trigonal Hf3Zn2Ga in P-3m1; BEEF-vdW; average DOS within approximately ±0.2 eV of the Fermi level 0.668 states/eV per atom
triclinic Hg3Bi2I2 in P-1; r2SCAN+D3(BJ); average DOS within approximately ±0.2 eV of the Fermi level 0.053 states/eV per atom